Computed values

- BiIn<sub>3</sub> (Immm): r2SCAN+rVV10 nearest neighbours (In–In) 3.30 Å, nearest neighbours (In–Bi) 3.31 Å
- ReCsH<sub>2</sub>Cl<sub>8</sub> (P-1): r2SCAN+rVV10 electron density of states mass 8.1 m_e, effective density of conduction states at 300 K 5.8e+20 per cm³, distance to the next conduction band of its spin 0.69 eV, hole mass 8.1 m_e, hole density of states mass 10 m_e, effective density of valence states at 300 K 8.1e+20 per cm³
- Ir<sub>4</sub>Rh<sub>3</sub>Ni<sub>4</sub> (Immm): r2SCAN meta-GGA mean Bader charge (Ni) 0.23 e, mean Bader charge (Rh) -0.05 e, mean Bader charge (Ir) -0.20 e
- RbTlGa2Cl8 (R-3): r2SCAN+rVV10 energy of formation -1.60 eV/atom
- Np2LiRb2S6 (C2/m, monoclinic): r2SCAN+rVV10 volume 28.4 Å³/atom
- Zn<sub>3</sub>Pd<sub>4</sub>Ti (Pmma): r2SCAN meta-GGA interband ε2 (3 eV) 15, interband ε2 (5 eV) 6.6
- GeTa<sub>2</sub>Te<sub>4</sub> (P2<sub>1</sub>/c): r2SCAN+rVV10 computed band gap 0.00 eV
- PdSmP (P6<sub>3</sub>/mmc): r2SCAN meta-GGA electrons per atom (filled shells, Sm 5d) 2.0, band centre from the Fermi level (filled shells, Sm 5d) -3.29 eV, electrons per atom (filled shells, Pd 4d) 9.2, band centre from the Fermi level (filled shells, Pd 4d) -3.95 eV, electrons per atom (filled shells, P 3p) 3.9, band centre from the Fermi level (filled shells, P 3p) -3.75 eV
- TaK<sub>2</sub>Br<sub>6</sub> (P2<sub>1</sub>/c): r2SCAN+rVV10 electrons per atom (filled shells, K 3p) 6.0, band centre from the valence band top (filled shells, K 3p) -14.26 eV, electrons per atom (filled shells, Ta 5d) 3.5, electrons per atom (filled shells, Br 4p) 5.4, band centre from the valence band top (filled shells, Br 4p) -3.77 eV
- AuAg<sub>2</sub>Ba<sub>2</sub> (Amm2): r2SCAN meta-GGA elastic constant (C11) 45.0 GPa, elastic constant (C12) 25.8 GPa, elastic constant (C13) 18.3 GPa, elastic constant (C22) 51.5 GPa, elastic constant (C23) 21.4 GPa, elastic constant (C33) 58.3 GPa
- CsSmMgCl6 (P312): r2SCAN+rVV10 (remark: 4f levels left out) computed band gap 5.66 eV
- KHg(SCN)3 (P21/m): r2SCAN meta-GGA bulk over shear modulus 2.40, longitudinal sound speed 2.56 km/s, transverse sound speed 1.33 km/s, mean sound speed 1.48 km/s, Debye temperature 160 K, minimum lattice thermal conductivity 0.38 W/(m K)
- AlMo<sub>8</sub>V<sub>2</sub> (C2/m): r2SCAN meta-GGA states at the Fermi level 0.68 per eV per atom
- Nb<sub>2</sub>TiO<sub>7</sub> (P1): r2SCAN meta-GGA bulk over shear modulus 2.50, longitudinal sound speed 7.72 km/s, transverse sound speed 3.94 km/s, mean sound speed 4.42 km/s, Debye temperature 554 K, minimum lattice thermal conductivity 1.5 W/(m K)
- ScBiSr<sub>2</sub>O<sub>6</sub> (P2<sub>1</sub>/c): r2SCAN meta-GGA shear modulus 77.6 GPa, Young's modulus 197 GPa, Poisson ratio 0.27, density 6.31 g/cm³, hydrostatic bulk modulus 141 GPa, universal anisotropy index 0.04
- CrCu<sub>2</sub>F<sub>6</sub> (Pnnm): r2SCAN+U computed whole band gap of the insulating spin 4.52 eV